Relaxed structures from a DFT study of these cases:
- MoCl5 adsorbed on Co(0001), with a full layer of H in fcc hollows
- the reaction MoCl5 → MoCl4* + Cl* on Co(0001), with a full layer of H in fcc hollows

They can include metastable forms and reference structures, such as a clean host or a free molecule. Learned potentials proposed many of the starting structures, and made any amorphous part.

A slab (Cl5Co64H16Mo, net moment 114.9 μB), relaxed in r2SCAN+rVV10 with the first 32 atoms held:
86
Lattice="9.8533 0 0 -4.9267 8.5332 0 0 0 25" pbc="T T F"
Co 0 1.422 6
Co 2.463 1.422 6
Co 4.927 1.422 6
Co 7.39 1.422 6
Co -1.232 3.556 6
Co 1.232 3.556 6
Co 3.695 3.556 6
Co 6.158 3.556 6
Co -2.463 5.689 6
Co 0 5.689 6
Co 2.463 5.689 6
Co 4.927 5.689 6
Co -3.695 7.822 6
Co -1.232 7.822 6
Co 1.232 7.822 6
Co 3.695 7.822 6
Co 1.232 0.711 8.001
Co 3.695 0.711 8.001
Co 6.158 0.711 8.001
Co 8.622 0.711 8.001
Co 0 2.844 8.001
Co 2.463 2.844 8.001
Co 4.927 2.844 8.001
Co 7.39 2.844 8.001
Co -1.232 4.978 8.001
Co 1.232 4.978 8.001
Co 3.695 4.978 8.001
Co 6.158 4.978 8.001
Co -2.463 7.111 8.001
Co 0 7.111 8.001
Co 2.463 7.111 8.001
Co 4.927 7.111 8.001
Co -0.029 1.413 10.035
Co 2.485 1.411 10.038
Co 4.933 1.427 10.039
Co 7.376 1.425 10.037
Co -1.233 3.557 10.036
Co 1.228 3.586 10.041
Co 3.691 3.555 10.039
Co 6.154 3.561 10.043
Co -2.471 5.69 10.041
Co -0.009 5.698 10.035
Co 2.467 5.697 10.039
Co 4.927 5.688 10.044
Co -3.698 7.823 10.039
Co -1.235 7.815 10.039
Co 3.692 7.815 10.037
Co 1.229 7.824 10.051
H 1.233 2.135 11.108
Co 3.735 0.689 11.992
Co 8.575 0.683 11.986
Co 7.375 2.85 11.998
Co 4.941 2.854 12.014
Co -1.247 4.992 12.002
Co 1.23 5.021 11.989
Co 3.717 4.989 12.012
Co 6.155 4.978 12.024
Co -2.46 7.089 12.015
Co -0.004 7.123 12.036
Co 2.462 7.124 12.04
Co 4.921 7.086 12.013
Co 1.225 0.699 12.107
Co 6.156 0.698 12.054
Co 0.002 2.845 12.139
Co 2.466 2.852 12.136
H 3.75 2.118 12.925
H 6.154 2.123 12.944
H 8.575 2.11 12.898
H -2.46 4.274 12.926
H -0.039 4.315 12.912
H 2.501 4.322 12.915
H 1.232 6.447 12.941
H 6.159 6.396 12.948
H -2.428 8.495 12.913
H 4.883 8.486 12.909
H 4.933 4.268 12.955
H -1.219 6.395 12.954
H 3.68 6.398 12.955
H 0.014 8.522 12.988
H 2.447 8.525 12.992
Cl 1.226 2.142 14.15
Cl 1.155 5.181 15.53
Cl 8.082 2.61 15.638
Mo 0.226 3.319 16.421
Cl 1.573 1.814 17.394
Cl -0.56 4.298 18.297

A slab (Cl5Co64H16Mo, net moment 115 μB), relaxed in r2SCAN+rVV10 with the first 32 atoms held:
86
Lattice="9.8533 0 0 -4.9267 8.5332 0 0 0 25" pbc="T T F"
Co 0 1.422 6
Co 2.463 1.422 6
Co 4.927 1.422 6
Co 7.39 1.422 6
Co -1.232 3.556 6
Co 1.232 3.556 6
Co 3.695 3.556 6
Co 6.158 3.556 6
Co -2.463 5.689 6
Co 0 5.689 6
Co 2.463 5.689 6
Co 4.927 5.689 6
Co -3.695 7.822 6
Co -1.232 7.822 6
Co 1.232 7.822 6
Co 3.695 7.822 6
Co 1.232 0.711 8.001
Co 3.695 0.711 8.001
Co 6.158 0.711 8.001
Co 8.622 0.711 8.001
Co 0 2.844 8.001
Co 2.463 2.844 8.001
Co 4.927 2.844 8.001
Co 7.39 2.844 8.001
Co -1.232 4.978 8.001
Co 1.232 4.978 8.001
Co 3.695 4.978 8.001
Co 6.158 4.978 8.001
Co -2.463 7.111 8.001
Co 0 7.111 8.001
Co 2.463 7.111 8.001
Co 4.927 7.111 8.001
Co 4.924 1.422 10.05
Co 3.691 3.557 10.048
Co 2.458 5.693 10.05
Co -0.005 1.424 10.053
Co 2.46 1.424 10.054
Co 7.386 1.423 10.055
Co -1.235 3.558 10.052
Co 1.228 3.558 10.054
Co 6.156 3.558 10.051
Co -2.466 5.691 10.053
Co -0.005 5.692 10.054
Co 4.924 5.692 10.05
Co -3.697 7.824 10.051
Co -1.234 7.822 10.054
Co 1.227 7.823 10.057
Co 3.69 7.824 10.055
Co 1.23 0.704 12.034
Co 3.693 0.702 12.029
Co 6.156 0.713 12.039
Co 8.62 0.712 12.04
Co -0.009 2.85 12.035
Co 2.462 2.847 12.022
Co 4.932 2.845 12.021
Co 7.39 2.838 12.027
Co -1.225 4.98 12.035
Co 1.221 4.982 12.03
Co 3.695 4.984 12.021
Co 6.152 4.976 12.023
Co -2.459 7.12 12.033
Co -0.003 7.112 12.04
Co 2.462 7.112 12.037
Co 4.919 7.118 12.026
H 1.212 2.122 12.933
H 3.72 2.119 12.921
H 4.896 4.249 12.939
H -2.447 4.257 12.93
H 2.462 4.295 12.925
H -3.696 6.42 12.926
H 2.461 0.007 12.971
H 4.925 0 12.963
H 7.391 0.001 12.965
H 9.853 -0.001 12.965
H -1.232 2.133 12.965
H 6.158 2.144 12.955
H 0.004 4.262 12.972
H -1.239 6.396 12.967
H 1.231 6.398 12.961
H 3.705 6.396 12.953
Cl 2.54 2.825 15.449
Cl 6.203 5.051 15.472
Cl 3.172 5.901 15.835
Cl 5.561 1.974 15.864
Mo 4.366 3.939 16.26
Cl 4.346 3.945 18.458

A slab (Cl5Co64H16Mo, net moment 114.9 μB), relaxed in r2SCAN+rVV10 with the first 32 atoms held:
86
Lattice="9.8533 0 0 -4.9267 8.5332 0 0 0 25" pbc="T T F"
Co 0 1.422 6
Co 2.463 1.422 6
Co 4.927 1.422 6
Co 7.39 1.422 6
Co -1.232 3.556 6
Co 1.232 3.556 6
Co 3.695 3.556 6
Co 6.158 3.556 6
Co -2.463 5.689 6
Co 0 5.689 6
Co 2.463 5.689 6
Co 4.927 5.689 6
Co -3.695 7.822 6
Co -1.232 7.822 6
Co 1.232 7.822 6
Co 3.695 7.822 6
Co 1.232 0.711 8.001
Co 3.695 0.711 8.001
Co 6.158 0.711 8.001
Co 8.622 0.711 8.001
Co 0 2.844 8.001
Co 2.463 2.844 8.001
Co 4.927 2.844 8.001
Co 7.39 2.844 8.001
Co -1.232 4.978 8.001
Co 1.232 4.978 8.001
Co 3.695 4.978 8.001
Co 6.158 4.978 8.001
Co -2.463 7.111 8.001
Co 0 7.111 8.001
Co 2.463 7.111 8.001
Co 4.927 7.111 8.001
Co -0.004 1.425 10.047
Co 2.464 1.426 10.046
Co 4.923 5.688 10.049
Co 3.691 7.825 10.049
Co 4.926 1.424 10.052
Co 7.385 1.426 10.054
Co -1.235 3.555 10.051
Co 1.227 3.558 10.054
Co 3.694 3.558 10.052
Co 6.158 3.557 10.052
Co -2.465 5.693 10.057
Co -0.001 5.691 10.051
Co 2.461 5.69 10.054
Co -3.695 7.822 10.053
Co -1.237 7.822 10.058
Co 1.23 7.826 10.052
Co 1.233 0.725 12.012
Co 3.702 0.709 12.024
Co 6.155 0.709 12.044
Co 8.614 0.717 12.021
Co 0.001 2.843 12.04
Co 7.388 2.849 12.038
Co 2.453 2.85 12.023
Co 4.935 2.851 12.028
Co -1.227 4.965 12.022
Co 1.229 4.979 12.038
Co 3.695 4.977 12.04
Co 6.153 4.971 12.028
Co 0.01 7.117 12.026
Co 2.462 7.112 12.034
Co 4.917 7.105 12.014
Co -2.468 7.112 12.052
H 0.019 0.004 12.902
H 2.451 0.032 12.926
H 3.701 2.146 12.916
H -1.194 6.379 12.915
H 6.123 6.381 12.931
H -1.229 2.137 12.96
H 1.227 2.127 12.96
H 6.157 2.13 12.965
H -2.462 4.279 12.959
H 0.003 4.262 12.965
H 2.465 4.268 12.962
H 4.926 4.267 12.966
H 1.233 6.4 12.961
H 3.686 6.397 12.956
H 0 8.527 12.969
H 2.465 8.53 12.961
Cl -2.476 6.765 15.294
Cl 2.941 1.411 15.575
Cl 4.43 8.063 15.583
Mo 1.482 0 16.573
Cl 0.513 1.777 17.681
Cl -2.874 7.498 18.455

A slab (Cl5Co64H16Mo, net moment 110.9 μB), relaxed in r2SCAN+rVV10 with the first 32 atoms held:
86
Lattice="9.8533 0 0 -4.9267 8.5332 0 0 0 25" pbc="T T F"
Co 0 1.422 6
Co 2.463 1.422 6
Co 4.927 1.422 6
Co 7.39 1.422 6
Co -1.232 3.556 6
Co 1.232 3.556 6
Co 3.695 3.556 6
Co 6.158 3.556 6
Co -2.463 5.689 6
Co 0 5.689 6
Co 2.463 5.689 6
Co 4.927 5.689 6
Co -3.695 7.822 6
Co -1.232 7.822 6
Co 1.232 7.822 6
Co 3.695 7.822 6
Co 1.232 0.711 8.001
Co 3.695 0.711 8.001
Co 6.158 0.711 8.001
Co 8.622 0.711 8.001
Co 0 2.844 8.001
Co 2.463 2.844 8.001
Co 4.927 2.844 8.001
Co 7.39 2.844 8.001
Co -1.232 4.978 8.001
Co 1.232 4.978 8.001
Co 3.695 4.978 8.001
Co 6.158 4.978 8.001
Co -2.463 7.111 8.001
Co 0 7.111 8.001
Co 2.463 7.111 8.001
Co 4.927 7.111 8.001
Co -0.027 1.409 10.039
Co 2.485 1.408 10.033
Co 4.934 1.428 10.036
Co 7.379 1.425 10.036
Co -1.231 3.557 10.037
Co 1.227 3.584 10.037
Co 3.694 3.557 10.038
Co 6.157 3.561 10.043
Co -2.468 5.687 10.043
Co -0.01 5.697 10.037
Co 2.468 5.695 10.04
Co 4.928 5.687 10.042
Co -3.697 7.826 10.036
Co -1.231 7.813 10.034
Co 3.689 7.816 10.036
Co 1.228 7.825 10.052
H 1.232 2.135 11.106
Co 3.743 0.688 11.982
Co 6.147 0.705 12.042
Co 8.584 0.689 11.991
Co 4.95 2.853 12.012
Co 7.368 2.859 12.007
Co -1.247 4.984 12.009
Co 1.229 5.028 11.992
Co 3.713 4.992 12.011
Co 6.158 4.979 12.031
Co -2.467 7.094 12
Co 2.449 7.104 12.038
Co 4.926 7.089 12.002
Co 1.229 0.718 12.128
Co -0.011 2.848 12.135
Co 2.476 2.85 12.108
Co 0.014 7.118 12.055
H 3.756 2.12 12.909
H 8.554 2.134 12.914
H -0.011 4.323 12.925
H 2.479 4.318 12.912
H 4.932 4.267 12.949
H -1.218 6.4 12.936
H 3.689 6.416 12.946
H 6.147 6.392 12.942
H -2.424 8.507 12.887
H 2.422 8.508 12.945
H 4.911 8.476 12.904
H 6.169 2.121 12.954
H -2.467 4.271 12.952
H 1.236 6.414 12.997
H 0.016 8.522 12.993
Cl 1.225 2.124 14.148
Cl 8.575 0.411 15.5
Cl -2.456 7.902 15.62
Mo 0.79 0.675 16.382
Cl 1.31 2.618 17.373
Cl -4.528 8.022 18.266

A slab (Cl5Co64H16Mo, net moment 114.9 μB), relaxed in r2SCAN+rVV10 with the first 32 atoms held:
86
Lattice="9.8533 0 0 -4.9267 8.5332 0 0 0 25" pbc="T T F"
Co 0 1.422 6
Co 2.463 1.422 6
Co 4.927 1.422 6
Co 7.39 1.422 6
Co -1.232 3.556 6
Co 1.232 3.556 6
Co 3.695 3.556 6
Co 6.158 3.556 6
Co -2.463 5.689 6
Co 0 5.689 6
Co 2.463 5.689 6
Co 4.927 5.689 6
Co -3.695 7.822 6
Co -1.232 7.822 6
Co 1.232 7.822 6
Co 3.695 7.822 6
Co 1.232 0.711 8.001
Co 3.695 0.711 8.001
Co 6.158 0.711 8.001
Co 8.622 0.711 8.001
Co 0 2.844 8.001
Co 2.463 2.844 8.001
Co 4.927 2.844 8.001
Co 7.39 2.844 8.001
Co -1.232 4.978 8.001
Co 1.232 4.978 8.001
Co 3.695 4.978 8.001
Co 6.158 4.978 8.001
Co -2.463 7.111 8.001
Co 0 7.111 8.001
Co 2.463 7.111 8.001
Co 4.927 7.111 8.001
Co -1.235 3.558 10.046
Co 1.23 3.558 10.048
Co -2.467 5.691 10.05
Co -0.003 1.422 10.05
Co 2.461 1.424 10.054
Co 4.925 1.426 10.055
Co 7.387 1.423 10.052
Co 3.695 3.559 10.053
Co 6.154 3.558 10.051
Co -0.001 5.692 10.054
Co 2.462 5.69 10.056
Co 4.923 5.691 10.053
Co -3.698 7.823 10.053
Co -1.233 7.823 10.052
Co 1.229 7.824 10.055
Co 3.691 7.823 10.052
Co 1.229 0.715 12.025
Co 3.702 0.716 12.028
Co 6.153 0.715 12.035
Co 8.616 0.714 12.024
Co -0.004 2.848 12.021
Co 2.471 2.847 12.023
Co 4.925 2.844 12.046
Co 7.385 2.836 12.018
Co -1.225 4.986 12.019
Co 1.226 4.98 12.032
Co 3.698 4.982 12.037
Co 6.145 4.987 12.026
Co -2.464 7.101 12.033
Co -0.001 7.113 12.043
Co 2.461 7.106 12.038
Co 4.924 7.104 12.034
H -1.211 2.137 12.941
H 1.225 2.166 12.926
H -0.001 4.25 12.948
H 2.469 4.269 12.942
H 7.38 4.277 12.902
H -2.441 8.519 12.923
H 2.456 8.53 12.943
H 4.909 8.518 12.93
H 4.928 -0.001 12.965
H 3.692 2.129 12.967
H 6.157 2.131 12.967
H 4.93 4.263 12.968
H -3.692 6.405 12.97
H -1.232 6.403 12.966
H 1.231 6.402 12.968
H 3.694 6.403 12.97
Cl 1.332 0.665 15.434
Cl -1.758 3.663 15.504
Cl 8.051 0.513 15.792
Cl 1.385 3.803 15.823
Mo -0.209 2.153 16.245
Cl -0.195 2.117 18.443

A slab (Cl5Co64H16Mo, net moment 114.7 μB), relaxed in r2SCAN+rVV10 with the first 32 atoms held:
86
Lattice="9.8533 0 0 -4.9267 8.5332 0 0 0 25" pbc="T T F"
Co 0 1.422 6
Co 2.463 1.422 6
Co 4.927 1.422 6
Co 7.39 1.422 6
Co -1.232 3.556 6
Co 1.232 3.556 6
Co 3.695 3.556 6
Co 6.158 3.556 6
Co -2.463 5.689 6
Co 0 5.689 6
Co 2.463 5.689 6
Co 4.927 5.689 6
Co -3.695 7.822 6
Co -1.232 7.822 6
Co 1.232 7.822 6
Co 3.695 7.822 6
Co 1.232 0.711 8.001
Co 3.695 0.711 8.001
Co 6.158 0.711 8.001
Co 8.622 0.711 8.001
Co 0 2.844 8.001
Co 2.463 2.844 8.001
Co 4.927 2.844 8.001
Co 7.39 2.844 8.001
Co -1.232 4.978 8.001
Co 1.232 4.978 8.001
Co 3.695 4.978 8.001
Co 6.158 4.978 8.001
Co -2.463 7.111 8.001
Co 0 7.111 8.001
Co 2.463 7.111 8.001
Co 4.927 7.111 8.001
Co -0.026 1.419 10.033
Co 2.48 1.414 10.037
Co 4.932 1.426 10.029
Co 7.378 1.424 10.026
Co -1.243 3.555 10.035
Co 3.686 3.551 10.035
Co 6.153 3.557 10.035
Co -2.461 5.684 10.029
Co -0.008 5.696 10.04
Co 2.461 5.689 10.033
Co 4.926 5.688 10.039
Co -3.701 7.825 10.035
Co -1.239 7.819 10.025
Co 1.232 7.824 10.037
Co 3.694 7.811 10.027
Co 1.217 3.588 10.064
H 1.21 2.138 11.125
Co 3.737 0.69 11.989
Co 6.154 0.683 12.041
Co 8.587 0.665 11.97
Co 7.373 2.835 11.996
Co 4.931 2.856 12.006
Co -1.199 4.954 12.026
Co 1.232 5.007 12.024
Co 3.739 4.98 12.002
Co 6.144 4.985 12.011
Co -2.472 7.09 11.997
Co -0.006 7.142 11.988
Co 2.471 7.131 12.009
Co 4.928 7.084 12.021
Co 1.224 0.699 12.109
Co 2.47 2.839 12.127
Co 0.011 2.883 12.236
H 3.757 2.113 12.925
H 6.119 2.104 12.91
H 8.593 2.055 12.863
H 2.538 4.293 12.899
H 7.365 4.299 12.878
H -1.205 6.4 12.886
H 3.685 6.397 12.932
H 1.213 6.483 12.884
H -2.417 8.498 12.908
H 4.886 8.484 12.918
H 7.371 -0.001 12.973
H 4.955 4.255 12.965
H 6.155 6.384 12.954
H 0.014 8.522 12.981
H -0.122 4.27 13.212
Cl 1.27 2.116 14.213
Cl 1.574 5.387 15.107
Cl 7.761 2.398 15.218
Mo -0.293 3.92 15.271
Cl -1.717 5.655 15.577
Cl 0.426 3.191 17.271

A slab (Cl5Co64H16Mo, net moment 114.8 μB), relaxed in r2SCAN+rVV10 with the first 32 atoms held:
86
Lattice="9.8533 0 0 -4.9267 8.5332 0 0 0 25" pbc="T T F"
Co 0 1.422 6
Co 2.463 1.422 6
Co 4.927 1.422 6
Co 7.39 1.422 6
Co -1.232 3.556 6
Co 1.232 3.556 6
Co 3.695 3.556 6
Co 6.158 3.556 6
Co -2.463 5.689 6
Co 0 5.689 6
Co 2.463 5.689 6
Co 4.927 5.689 6
Co -3.695 7.822 6
Co -1.232 7.822 6
Co 1.232 7.822 6
Co 3.695 7.822 6
Co 1.232 0.711 8.001
Co 3.695 0.711 8.001
Co 6.158 0.711 8.001
Co 8.622 0.711 8.001
Co 0 2.844 8.001
Co 2.463 2.844 8.001
Co 4.927 2.844 8.001
Co 7.39 2.844 8.001
Co -1.232 4.978 8.001
Co 1.232 4.978 8.001
Co 3.695 4.978 8.001
Co 6.158 4.978 8.001
Co -2.463 7.111 8.001
Co 0 7.111 8.001
Co 2.463 7.111 8.001
Co 4.927 7.111 8.001
Co 2.463 1.43 10.041
Co 4.92 1.43 10.039
Co -1.235 3.564 10.035
Co 1.235 3.556 10.041
Co 3.691 3.557 10.045
Co 6.148 3.557 10.04
Co 2.464 5.685 10.04
Co 4.919 5.685 10.041
Co -3.692 7.82 10.034
Co 1.222 7.82 10.034
Co -0.028 1.409 10.074
Co 7.412 1.409 10.075
Co -2.468 5.689 10.051
Co -0.002 5.69 10.051
Co -1.235 7.825 10.052
Co 3.692 7.852 10.074
Co 1.258 0.716 11.986
Co 3.692 0.712 12.032
Co 6.125 0.718 11.984
Co 2.459 2.845 12.032
Co 4.926 2.846 12.034
Co 0.017 2.869 11.986
Co 7.368 2.867 11.984
Co -1.232 4.982 12.03
Co 1.232 4.977 12.033
Co 3.695 4.979 12.035
Co 6.152 4.977 12.034
Co -2.463 7.11 12.033
Co -0.005 7.111 12.03
Co 2.451 7.084 11.985
Co 4.936 7.085 11.985
Co 8.62 0.711 12.301
H 2.469 0.007 12.943
H 4.917 0.005 12.94
H 1.217 2.123 12.931
H 6.169 2.124 12.932
H -1.236 2.266 12.894
H 0.009 4.273 12.942
H 7.381 4.272 12.937
H 1.23 6.389 12.94
H 3.696 6.414 12.93
H 6.157 6.39 12.942
H -4.813 8.468 12.899
H 2.344 8.471 12.894
H 3.693 2.133 12.956
H 2.464 4.268 12.961
H 4.925 4.267 12.966
H -1.232 6.4 12.959
Cl 8.619 0.709 14.71
Cl -1.24 4.285 15.728
Cl 0.594 7.447 15.729
Cl -3.062 7.453 15.73
Mo -1.235 6.395 16.474
Cl -1.234 6.392 18.704

A slab (Cl5Co64H16Mo, net moment 114.9 μB), relaxed in r2SCAN+rVV10 with the first 32 atoms held:
86
Lattice="9.8533 0 0 -4.9267 8.5332 0 0 0 25" pbc="T T F"
Co 0 1.422 6
Co 2.463 1.422 6
Co 4.927 1.422 6
Co 7.39 1.422 6
Co -1.232 3.555 6
Co 1.232 3.555 6
Co 3.695 3.555 6
Co 6.158 3.555 6
Co -2.463 5.689 6
Co 0 5.689 6
Co 2.463 5.689 6
Co 4.927 5.689 6
Co -3.695 7.822 6
Co -1.232 7.822 6
Co 1.232 7.822 6
Co 3.695 7.822 6
Co 1.232 0.711 8.001
Co 3.695 0.711 8.001
Co 6.158 0.711 8.001
Co 8.622 0.711 8.001
Co 0 2.844 8.001
Co 2.463 2.844 8.001
Co 4.927 2.844 8.001
Co 7.39 2.844 8.001
Co -1.232 4.978 8.001
Co 1.232 4.978 8.001
Co 3.695 4.978 8.001
Co 6.158 4.978 8.001
Co -2.463 7.111 8.001
Co 0 7.111 8.001
Co 2.463 7.111 8.001
Co 4.927 7.111 8.001
Co -0.003 1.426 10.049
Co 3.692 3.558 10.048
Co -3.698 7.824 10.046
Co 1.23 7.824 10.048
Co 2.465 1.422 10.059
Co 4.92 1.423 10.056
Co 7.387 1.428 10.051
Co -1.235 3.558 10.053
Co 1.228 3.557 10.051
Co 6.157 3.557 10.053
Co -2.465 5.688 10.052
Co -0.005 5.689 10.052
Co 2.46 5.691 10.051
Co 4.926 5.689 10.053
Co -1.235 7.827 10.056
Co 3.692 7.825 10.051
Co 1.224 0.719 12.017
Co 6.174 0.719 12.02
Co 8.612 0.716 12.023
Co 0 2.846 12.04
Co 2.454 2.846 12.023
Co 7.386 2.842 12.036
Co 4.935 2.853 12.031
Co -1.23 4.982 12.038
Co 1.222 4.983 12.026
Co 3.701 4.985 12.025
Co 6.153 4.98 12.036
Co -2.469 7.098 12.026
Co 0.002 7.096 12.021
Co 2.462 7.113 12.042
Co 4.925 7.102 12.024
Co 3.691 0.712 12.055
H 3.703 2.17 12.929
H 2.462 4.284 12.917
H -2.501 8.507 12.921
H 0.048 8.51 12.899
H 4.913 8.527 12.912
H 7.392 -0.001 12.964
H -1.227 2.134 12.96
H 1.229 2.133 12.957
H 6.149 2.129 12.966
H -2.464 4.267 12.955
H 0.003 4.262 12.966
H 4.924 4.266 12.963
H -3.695 6.401 12.962
H -1.233 6.411 12.962
H 1.235 6.399 12.963
H 3.695 6.403 12.963
Cl 3.884 0.445 15.251
Cl 0.678 0.178 15.594
Cl 2.77 3.461 15.587
Mo 2.206 1.515 16.585
Cl 0.541 2.578 17.772
Cl 3.263 0.845 18.425
